Within transition-state theory on optB88-vdW//r²SCAN+rVV10, the reaction [C4H9S]* + MoO2Cl2 → Cl* + [C4H9S]MoO2Cl at a full inhibitor layer of butanethiol (bound by BuSH + F* → C4H9S* + HF; 4.2 per nm²), less one molecule per cell, on amorphous HfO2 with 6.7 F per nm² (1.19 nm² cell, gas at 10 Pa) (remark: not checked against measurements; from a constrained structure, not a true saddle; one patch of a glass that a learned potential made; other bonds change too; the slab has a lower form; the true top may be higher; with estimated vibrations) is found to have a log10 of the backward rate constant (s⁻¹) at 400 °C of 9.4. Within transition-state theory on r²SCAN+rVV10, the reaction [C6H5O]* + MoCl5 → Cl* + [C6H5O]MoCl4* at a full inhibitor layer of phenol (bound by phenol → C6H5O* + ½ H2; 2.7 per nm²) on clean tungsten (110) surface (A = 1.48 nm², P = 10 Pa) (remark: not checked against measurements; with estimated vibrations) is found to have a log10 of the backward rate constant (s⁻¹) at 400 °C of 1.3 and a log10 of the fraction of impinging molecules that react at 400 °C of 0.0. The reaction N-H* + MoF6 → N-MoF5* + HF on (111)-oriented TiN terminated by a full monolayer of NH instead of the next plane of nitrogen (A = 0.93 nm², P = 10 Pa) was studied in transition-state theory on r²SCAN+rVV10 (remark: this method missed its lab check on sticking probabilities), where its log10 of the backward rate constant (s⁻¹) at 250 °C equals -2.2 and its log10 of the fraction of impinging molecules that react at 250 °C equals -0.3. The reaction C3H8N* + H2O → NMe3 + OH* at a full inhibitor layer of trimethylamine (bound by NMe3 → C3H8N* + ½ H2; 3.2 per nm²) on clean ruthenium (0001) surface (A = 1.57 nm², P = 10 Pa) was studied in transition-state theory on r²SCAN+rVV10 (remark: this method missed its lab check on layers' densities and losses), where its log10 of the backward rate constant (s⁻¹) at 250 °C equals 5.6, its −kB d ln k_des/d(1/T) of the gaseous product at 250 °C equals 0.87 eV, its log10 of the pre-exponential factor for product desorption in s⁻¹ at 250 °C equals 17.4, its log10 of the desorption rate constant of the gaseous product in s⁻¹ at 250 °C equals 9.0 and its log10 of the fraction of impinging molecules that react at 250 °C equals -7.0. The reaction Ru(tmm)(CO)3 → Ru(tmm)(CO)2* + CO* (Ru(tmm)(CO)3 = tricarbonyl(trimethylenemethane)ruthenium) at a full inhibitor layer of trichloro(propyl)silane (bound by Si(nPr)Cl3 → SiC3H7Cl2* + Cl*; 2.0 per nm²), less one molecule per cell, on bare Cu(111) (1.48 nm² cell, gas at 10 Pa) was studied in transition-state theory on r²SCAN+rVV10 (remark: not checked against measurements; a higher saddle may lie on the way; the inhibitors move aside, over an unknown barrier; with estimated vibrations), where its log10 of the backward rate constant (s⁻¹) at 250 °C equals 6.1. Within transition-state theory on optB88-vdW//r²SCAN+rVV10, the reaction C11H19O2* + H2 → Hthd + H* at a full inhibitor layer of 2,2,6,6-tetramethyl-3,5-heptanedione (enol) (bound by Hthd → C11H19O2* + ½ H2; 1.3 per nm²) on clean molybdenum (110) surface (A = 1.54 nm², P = 10 Pa) (remark: r2SCAN+rVV10 missed its lab check on layers' densities and losses; a higher saddle may lie on the way) is found to have a log10 of the backward rate constant (s⁻¹) at 250 °C of 9.4 and a log10 of the fraction of impinging molecules that react at 250 °C of -25.1.